DFT results

* an extra Sn atom in amorphous Ta40W35Si25, relaxed from the largest voids, mean over sites: RPBE on r²SCAN geometries (remark: the same calculation in r2SCAN missed its lab check; a learned potential made the glass; single hops understate the barrier to diffusion) lowest single-hop migration barrier 1.73 eV
* excess Pt atom in non-crystalline Cu50Zr50, relaxed from the largest voids, mean over sites: r²SCAN (remark: this method missed its lab check; a learned potential made the glass; other atoms move most in some hops; single hops understate the barrier to diffusion) lowest single-hop migration barrier 0.96 eV
* excess Mg atom in non-crystalline Ir45Ta55, relaxed from the largest voids, mean over sites: r²SCAN (remark: this method missed its lab check; a learned potential made the glass; single hops understate the barrier to diffusion) lowest single-hop migration barrier 1.62 eV
* excess Ag atom in non-crystalline Ir45Ta55, relaxed from the largest voids, mean over sites: r²SCAN (remark: this method missed its lab check; a learned potential made the glass; other atoms move most in some hops; single hops understate the barrier to diffusion) lowest single-hop migration barrier 2.28 eV
* an extra Sb atom in amorphous Pd80Si20, relaxed from the largest voids, mean over sites: r²SCAN (remark: this method missed its lab check; a learned potential made the glass; single hops understate the barrier to diffusion) lowest single-hop migration barrier 0.87 eV
* excess Bi atom in non-crystalline Hf41Si11N48, relaxed from the largest voids, mean over sites: RPBE on r²SCAN geometries (remark: the same calculation in r2SCAN missed its lab check; a learned potential made the glass; single hops understate the barrier to diffusion) lowest single-hop migration barrier 1.15 eV, transition-state solution energy for the easiest hop, relative to bulk bismuth 3.32 eV
* excess In atom in non-crystalline ZrB2, relaxed from the largest voids, mean over sites: RPBE on r²SCAN geometries (remark: the same calculation in r2SCAN missed its lab check; a learned potential made the glass; some hops end in hardly any well; single hops understate the barrier to diffusion) lowest single-hop migration barrier 2.78 eV, transition-state solution energy for the easiest hop, relative to bulk indium 4.88 eV
* excess Zn atom in non-crystalline Ta4N, relaxed from the largest voids, mean over sites: RPBE on r²SCAN geometries (remark: the same calculation in r2SCAN missed its lab check; a learned potential made the glass; single hops understate the barrier to diffusion) lowest single-hop migration barrier 2.24 eV, transition-state solution energy for the easiest hop, relative to bulk zinc 2.22 eV
* excess Sb atom in non-crystalline Cu50Zr50, relaxed from the largest voids, mean over sites: PBEsol on r²SCAN geometries (remark: the same calculation in r2SCAN missed its lab check; a learned potential made the glass; other atoms move most in some hops; single hops understate the barrier to diffusion) lowest single-hop migration barrier 1.00 eV
* excess Pt atom in non-crystalline W2C, relaxed from the largest voids, mean over sites: r²SCAN (remark: this method missed its lab check; a learned potential made the glass; single hops understate the barrier to diffusion) lowest single-hop migration barrier 2.44 eV
* an extra Zr atom in amorphous Ta50Si20N30, relaxed from the largest voids, mean over sites: r²SCAN (remark: this method missed its lab check; a learned potential made the glass; single hops understate the barrier to diffusion) lowest single-hop migration barrier 2.12 eV, transition-state solution energy for the easiest hop, relative to bulk zirconium 1.55 eV
* an extra Sb atom in amorphous W39Si23N38, relaxed from the largest voids, mean over sites: RPBE on r²SCAN geometries (remark: the same calculation in r2SCAN missed its lab check; a learned potential made the glass; the glass settled further at some sites; single hops understate the barrier to diffusion) lowest single-hop migration barrier 1.92 eV, transition-state solution energy for the easiest hop, relative to bulk antimony 3.36 eV